Formula; Space group; Functional; Remark; Result
ytterbium dihydride (YbH2); Fm-3m, No. 225; r²SCAN; -; "elastic stiffness constant C11 112 GPa; elastic stiffness constant C12 30.2 GPa; elastic stiffness constant C44 51.2 GPa"
Ca3Ag7Zn4; C2/m, No. 12; r²SCAN; -; "elastic stiffness constant C44 27.8 GPa; elastic stiffness constant C55 18.1 GPa; elastic stiffness constant C66 25.3 GPa; elastic stiffness constant C15 -4.3 GPa; elastic stiffness constant C25 -0.5 GPa; elastic stiffness constant C35 5.0 GPa"
Ba2CaAg2S4; C2/m, No. 12; r²SCAN+rVV10; -; elastic stiffness constant C46 2.9 GPa
BaAgNiF6; C2, No. 5; r²SCAN+U; -; "elastic stiffness constant C44 28.7 GPa; elastic stiffness constant C55 27.3 GPa; elastic stiffness constant C66 3.5 GPa; elastic stiffness constant C15 8.5 GPa; elastic stiffness constant C25 -10.3 GPa; elastic stiffness constant C35 0.3 GPa"
ordered Ba0.625Sr0.375; Cmmm, No. 65; r²SCAN; -; "elastic stiffness constant C11 12.7 GPa; elastic stiffness constant C12 8.2 GPa; elastic stiffness constant C13 7.0 GPa; elastic stiffness constant C22 20.2 GPa; elastic stiffness constant C23 0.3 GPa; elastic stiffness constant C33 21.3 GPa"
LaSi5; C2/m; r²SCAN; -; "elastic stiffness constant C11 99.6 GPa; elastic stiffness constant C12 47.3 GPa; elastic stiffness constant C13 45.3 GPa; elastic stiffness constant C22 162 GPa; elastic stiffness constant C23 44.5 GPa; elastic stiffness constant C33 61.3 GPa"
Ca4CuIn12; Im-3m, No. 229; r²SCAN; -; "elastic stiffness constant C11 79.1 GPa; elastic stiffness constant C12 30.5 GPa; elastic stiffness constant C44 22.1 GPa"
WNi9Ga2; P4/mmm; r²SCAN; -; "elastic stiffness constant C11 316 GPa; elastic stiffness constant C12 177 GPa; elastic stiffness constant C13 181 GPa; elastic stiffness constant C33 296 GPa; elastic stiffness constant C44 139 GPa; elastic stiffness constant C66 139 GPa"
La2Pd4GeAs3; P-4m2, No. 115; r²SCAN; -; "elastic stiffness constant C11 161 GPa; elastic stiffness constant C12 84.7 GPa; elastic stiffness constant C13 100 GPa; elastic stiffness constant C33 163 GPa; elastic stiffness constant C44 42.1 GPa; elastic stiffness constant C66 33.3 GPa"
Y3Ag2Ga4; C2/m, No. 12; r²SCAN; -; "elastic stiffness constant C11 149 GPa; elastic stiffness constant C12 55.1 GPa; elastic stiffness constant C13 41.3 GPa; elastic stiffness constant C22 164 GPa; elastic stiffness constant C23 51.7 GPa; elastic stiffness constant C33 143 GPa"
Nb6RhPt; Pm-3, No. 200; r²SCAN; -; "elastic stiffness constant C11 390 GPa; elastic stiffness constant C12 127 GPa; elastic stiffness constant C44 70.1 GPa"
CsSbBr6; C2/m, No. 12; r²SCAN+rVV10; elastically unstable; elastic stiffness constant C46 1.4 GPa